[rev-vdW-DF2] the reaction NH3* + Br* → NH2* + HBr* on Si-terminated hexagonal MoSi2(10-11): length of the breaking N-H bond in the transition state = 1.55 Å, forming H-Br bond distance at the TS = 1.57 Å, magnitude of the imaginary frequency at the transition state in the rigid-slab approximation = 400 cm^-1, Bader charge on the adsorbate in the transition state (net) = -0.72 e, E_ZPE(TS) − E_ZPE(IS) = -0.19 eV
[rev-vdW-DF2] dissociation of adsorbed NHN into adsorbed N₂ and H on the Hf/N-terminated HfN(100) surface (remark: the program warned about an electronic state): length of the breaking N-H bond in the transition state = 1.42 Å, magnitude of the imaginary frequency at the transition state in the rigid-slab approximation = 942 cm^-1, Bader charge on the adsorbate in the transition state (net) = -1.29 e, E_ZPE(TS) − E_ZPE(IS) = -0.18 eV